DFT results

With r²SCAN+rVV10 with HSE06 band edges, we obtain for Fd-3m ZrMo2(111) on R-3m Sr3P2O8(0001) (remark: this method failed a lab check: a barrier's change between two metals on one substrate) an electron barrier of 2.40 eV and a hole barrier of 5.13 eV.
With r²SCAN+rVV10 with HSE06 band edges, we obtain for the 1T'-MoTe$_{2}$ (001)/PtS (100) contact (remark: this method failed a lab check: a barrier's change between two metals on one substrate) an electron barrier of 1.32 eV and a hole barrier of 0.24 eV.
Calculations on Pca21 HfO2(110) on Cc Cu2GeS3(010) with r²SCAN+rVV10 yield a work of separation of 1.41 J/m², a shortest distance across of 1.84 Å and an interface dipole of -1.74 eV.
With r²SCAN+rVV10, we obtain for R-3m Sb2Te3(0001) on R-3c Ga2O3(0001) a work of separation of 0.42 J/m², a shortest distance across of 2.92 Å and an interface dipole of -0.88 eV.
With r²SCAN+rVV10, we obtain for Ag (111)/YAlO$_{3}$ (001) (orthorhombic perovskite structure) a spacing of 2.21 Å.
With r²SCAN, we obtain for crystalline ZrN on amorphous ZrO2 with 4.5 O/nm² between them (remark: a learned potential made the glass) a work function of the parted electrode of 5.506 eV.
Calculations on the NdSe (100)/BaZnOS (010) contact with r²SCAN+rVV10 with HSE06 band edges (remark: this method failed a lab check: a barrier's change between two metals on one substrate; 4f levels left out) yield an electron barrier of 0.17 eV and a hole barrier of 3.21 eV.
Calculations on La$_{2}$Hf$_{2}$O$_{7}$ (110) covered by TiAl (101) with r²SCAN+rVV10 (remark: this method failed a lab check: work of separation) yield a work of separation of 1.03 J/m².